Formula; Space group; Method; Formation energy [eV/atom]
SrZn2; Fd-3m; RPBE; -0.19